| Compound | Case | Theory | Remark | Free surface segregation energy E_seg (bulk Mo substitutional reference, most stable site on either fracture surface, exothermic negative) [eV] |
|---|---|---|---|---|
| V at the Mo Σ3 (112) symmetric tilt GB with [1-10] tilt axis (bcc) | one impurity atom per 0.73 nm² | r²SCAN | not checked against measurements | -0.06 |